Simulation summary

Calculations on monoclinic SbAs (space group P2/m) with DFT-PBEsol yield a ρ of 6.322 g cm⁻³ and an average nearest-neighbor distance of 2.636 angstrom. In the lab, SbAs (allemontite, R-3m) shows a density of 6 g/cm³.

With DFT (LDA), we obtain for CsCl (space group Pm-3m) (-3% biaxial strain in the (110) plane) a ρ of 4.632 g cm⁻³, an average nearest-neighbor distance of 3.339 angstrom, a min. Cs–1NN distance of 3.339 angstrom, a distance from cesium to the furthest atom in its first coordination sphere of 3.458 angstrom and a strain perpendicular to the (110) plane of 2.116 %. Experimentally, unstrained CsCl (cubic, Pm-3m) has a density of 3.97 g/cm³.

Calculations on monoclinic In3GaN4 (space group Pm) with DFT-r2SCAN yield a ρ of 6.724 g cm⁻³ and an average nearest-neighbor distance of 2.055 angstrom.

Calculations on TaPt3S6Te2 (space group P-6m2) with PBE+D3(BJ) yield a ρ of 8.698 g cm⁻³, an average nearest-neighbor distance of 2.518 angstrom, a lattice parameter along the a axis of 3.457 angstrom, a unit-cell edge length c of 22.39 angstrom and a Pt-site bond length averaged over the 6 nearest neighbours of 2.538 angstrom.

Calculations on rhombohedral SrGeO3 (space group R32) with DFT-PBE yield a ρ of 5.249 g cm⁻³, an average nearest-neighbor distance of 2.053 angstrom, a lattice parameter along the a axis of 5.758 angstrom, a unit-cell edge length c of 13.77 angstrom and a Sr-site bond length averaged over the 3 nearest neighbours of 2.321 angstrom. In experiments on SrGeO3 (triclinic, P-1), the density is 4.47 g/cm³ (direct density measurement).

Calculations on hexagonal HfN (space group P63/mmc) with DFT-PBE yield a ρ of 13.06 g cm⁻³, an average nearest-neighbor distance of 2.310 angstrom, a lattice parameter along the a axis of 3.152 angstrom and a Hf-site bond length averaged over the 6 nearest neighbours of 2.310 angstrom. In experiments on HfN (Fm-3m), the density is 14 g/cm³ (theoretical density).

With DFT-PBEsol, we obtain for zincblende CdS (space group F-43m) (biaxial ε∥ = -0.5%, (110) plane) a ρ of 4.859 g cm⁻³, an average nearest-neighbor distance of 2.521 angstrom, a min. Cd–1NN distance of 2.521 angstrom, a distance from cadmium to the furthest atom in its first coordination sphere of 2.523 angstrom and a strain perpendicular to the (110) plane of 0.518 %. In experiments on unstrained CdS (cubic, F-43m), the density is 4.82 g/cm³.

Calculations on orthorhombic Ba2CaAs2 (space group Cmc21) with DFT-PBEsol yield a ρ of 4.455 g cm⁻³, an average nearest-neighbor distance of 3.030 angstrom, a lattice parameter along the a axis of 4.709 angstrom, a length of lattice vector b of 17.82 angstrom, a unit-cell edge length c of 8.252 angstrom and a Ca-site bond length averaged over the 4 nearest neighbours of 2.912 angstrom.

With DFT-PBEsol, we obtain for trigonal SiSe2 (space group P3121) a ρ of 4.161 g cm⁻³, an average nearest-neighbor distance of 2.303 angstrom, a lattice parameter along the a axis of 5.978 angstrom, a unit-cell edge length c of 7.198 angstrom and a Se-site bond length averaged over the 2 nearest neighbours of 2.305 angstrom. Experimentally, SiSe2 (phase not stated) has a density of 3.665 g/cm³.

Calculations on hexagonal Au2SnBi (space group P-6m2) with DFT-PBEsol yield a ρ of 12.52 g cm⁻³, an average nearest-neighbor distance of 2.827 angstrom, a lattice parameter along the a axis of 4.458 angstrom and an Au-site bond length averaged over the 8 nearest neighbours of 2.889 angstrom.

With DFT-PBEsol, we obtain for hexagonal NaSb (space group P63/mmc) (relaxed from the NiAs structure type) a ρ of 4.326 g cm⁻³, an average nearest-neighbor distance of 2.927 angstrom, a lattice parameter along the a axis of 4.837 angstrom, a unit-cell edge length c of 5.486 angstrom and a shortest interatomic distance involving Na of 2.743 angstrom. When NaSb (monoclinic, P21/c) is measured, the density is 4.03 g/cm³ (calculated from crystal structure).

Calculations on In2BPSb2 (space group C2/m) with DFT-PBE yield a ρ of 5.816 g cm⁻³, an average nearest-neighbor distance of 2.418 angstrom, a lattice parameter along the a axis of 6.280 angstrom, a length of lattice vector b of 6.210 angstrom, a unit-cell edge length c of 15.13 angstrom and an angle between the a and c axes of the conventional cell of 94.83 °.

Calculations on trigonal PtSSe (space group P-3m1) (P-3m1 chemical order, 25% hetero-pairs) with PBE+D3(BJ) yield a ρ of 9.137 g cm⁻³ and an average nearest-neighbor distance of 2.451 angstrom.

With DFT-PBEsol, we obtain for orthorhombic WAl2 (space group Cmmm) a ρ of 8.792 g cm⁻³, an average nearest-neighbor distance of 2.677 angstrom, a lattice parameter along the a axis of 3.646 angstrom, a length of lattice vector b of 11.90 angstrom, a unit-cell edge length c of 4.139 angstrom and a W-site bond length averaged over the 12 nearest neighbours of 2.773 angstrom.

Calculations on cubic Sr2HfPbO6 (space group Fm-3m) with DFT (LDA) yield a ρ of 7.814 g cm⁻³, an average nearest-neighbor distance of 2.206 angstrom, a lattice parameter along the a axis of 8.235 angstrom and a Pb-site bond length averaged over the 6 nearest neighbours of 2.097 angstrom.

Calculations on monoclinic Ga5NP3As (space group Cm) with DFT-PBE yield a ρ of 4.567 g cm⁻³, an average nearest-neighbor distance of 2.238 angstrom, a lattice parameter along the a axis of 19.82 angstrom, a length of lattice vector b of 3.798 angstrom, a unit-cell edge length c of 5.316 angstrom and an angle between the a and c axes of the conventional cell of 105.5 °.

Calculations on BaFe2SnO6 (space group R3) with DFT-PBEsol yield a ρ of 6.348 g cm⁻³, an average nearest-neighbor distance of 2.016 angstrom, a lattice parameter along the a axis of 5.424 angstrom, a unit-cell edge length c of 14.28 angstrom and a Sn-site bond length averaged over the 6 nearest neighbours of 2.112 angstrom.

Calculations on cubic GaAlO3 (space group Pm-3m) with DFT-PBEsol yield a ρ of 4.997 g cm⁻³, an average nearest-neighbor distance of 1.969 angstrom, a lattice parameter along the a axis of 3.636 angstrom and a Ga-site bond length averaged over the 12 nearest neighbours of 2.571 angstrom.

Calculations on monoclinic K2TiCl6 (space group P21/c) with DFT-r2SCAN yield a ρ of 2.366 g cm⁻³, an average nearest-neighbor distance of 2.540 angstrom, a lattice parameter along the a axis of 6.935 angstrom, a length of lattice vector b of 6.941 angstrom, a unit-cell edge length c of 12.04 angstrom and an angle between the a and c axes of the conventional cell of 124.9 °. Measurements on K2TiCl6 (Fm-3m) find a density of 2.4 g/cm³ (298 K).

Calculations on tetragonal Al (space group I4/mmm) with DFT-PBEsol yield a ρ of 2.454 g cm⁻³, an average nearest-neighbor distance of 2.662 angstrom, a lattice parameter along the a axis of 2.804 angstrom, a unit-cell edge length c of 9.292 angstrom and an Al-site bond length averaged over the 7 nearest neighbours of 2.784 angstrom. As measured, Al (fcc, Fm-3m) has a density of 2.71 g/cm³.

With PBE+D3(BJ), we obtain for α-BiI (space group C2/m) (initial space group C2/m, form 2) a ρ of 7.133 g cm⁻³, an average nearest-neighbor distance of 3.089 angstrom, a lattice parameter along the a axis of 14.37 angstrom, a length of lattice vector b of 4.379 angstrom, a unit-cell edge length c of 19.91 angstrom and an angle between the a and c axes of the conventional cell of 92.65 °.

With DFT-PBEsol, we obtain for body-centered cubic Pd a ρ of 12.00 g cm⁻³, an average nearest-neighbor distance of 2.674 angstrom, a lattice parameter along the a axis of 3.088 angstrom and a shortest interatomic distance involving Pd of 2.674 angstrom. As measured, Pd (Fm-3m) has a density of 12 g/cm³ (at STP).

With DFT-PBEsol, we obtain for zinc-blende CuCl (space group F-43m) (-1% uniaxial strain along [001]) a ρ of 4.434 g cm⁻³, an average nearest-neighbor distance of 2.292 angstrom, a min. Cl–1NN distance of 2.292 angstrom, a distance from chlorine to the furthest atom in its first coordination sphere of 2.292 angstrom and a mean ε_trans of 0.451 %. In experiments on unstrained CuCl (γ, zincblende, F-43m), the density is 4.14 g/cm³.

Calculations on trigonal Ga2InN3 (space group P-3m1) with DFT-PBE yield a ρ of 7.554 g cm⁻³, an average nearest-neighbor distance of 2.199 angstrom, a lattice parameter along the a axis of 3.127 angstrom, a unit-cell edge length c of 15.38 angstrom and a Ga-site bond length averaged over the 6 nearest neighbours of 2.175 angstrom.

With DFT (LDA), we obtain for rhombohedral Cr2Te3 (space group R-3) a ρ of 7.387 g cm⁻³, an average nearest-neighbor distance of 2.648 angstrom, a lattice parameter along the a axis of 6.643 angstrom, a unit-cell edge length c of 17.18 angstrom and a Te-site bond length averaged over the 4 nearest neighbours of 2.657 angstrom. In experiments on Cr2Te3 (P-31c), the density is 7 g/cm³.

Calculations on CdSn4S5 (space group I4/mmm) with DFT-PBEsol yield a ρ of 5.374 g cm⁻³, an average nearest-neighbor distance of 2.709 angstrom, a lattice parameter along the a axis of 4.038 angstrom, a unit-cell edge length c of 28.33 angstrom and a Cd-site bond length averaged over the 6 nearest neighbours of 2.780 angstrom.

Calculations on tetragonal RbScNiN2 (space group P-4m2) with DFT-PBE yield a ρ of 3.825 g cm⁻³, an average nearest-neighbor distance of 2.274 angstrom, a lattice parameter along the a axis of 3.873 angstrom, a unit-cell edge length c of 6.286 angstrom and a Ni-site bond length averaged over the 4 nearest neighbours of 2.068 angstrom.

With DFT-PBEsol, we obtain for CrMoC2 (space group P4/mmm) a ρ of 7.561 g cm⁻³, an average nearest-neighbor distance of 2.098 angstrom, a lattice parameter along the a axis of 3.000 angstrom, a unit-cell edge length c of 4.197 angstrom and a Mo-site bond length averaged over the 6 nearest neighbours of 2.114 angstrom.

Calculations on monoclinic Cd3CuO4 (space group C2/m) with DFT-PBE yield a ρ of 7.585 g cm⁻³, an average nearest-neighbor distance of 2.184 angstrom, a lattice parameter along the a axis of 10.94 angstrom, a length of lattice vector b of 3.348 angstrom, a unit-cell edge length c of 5.665 angstrom and an angle between the a and c axes of the conventional cell of 101.2 °.

With DFT-PBE, we obtain for cubic perovskite CaHfO3 (space group Pm-3m) a ρ of 6.417 g cm⁻³, an average nearest-neighbor distance of 2.220 angstrom, a lattice parameter along the a axis of 4.101 angstrom and a Ca-site bond length averaged over the 12 nearest neighbours of 2.900 angstrom.

With DFT-PBEsol, we obtain for orthorhombic LiTaO3 (space group Cmcm) a ρ of 5.623 g cm⁻³, an average nearest-neighbor distance of 1.901 angstrom, a lattice parameter along the a axis of 6.591 angstrom, a length of lattice vector b of 7.509 angstrom, a unit-cell edge length c of 5.630 angstrom and a shortest interatomic distance involving Ta of 1.795 angstrom. Experiment gives LiTaO3 (R3c) a density of 7450 kg/m³, or 7.45 g/cm³ (single crystal, trigonal 3m).

With DFT-PBEsol, we obtain for tetragonal WTaGeSi3 (space group P4mm) a ρ of 10.10 g cm⁻³, an average nearest-neighbor distance of 2.643 angstrom, a lattice parameter along the a axis of 3.257 angstrom, a unit-cell edge length c of 8.083 angstrom and a Ta-site bond length averaged over the 10 nearest neighbours of 2.678 angstrom.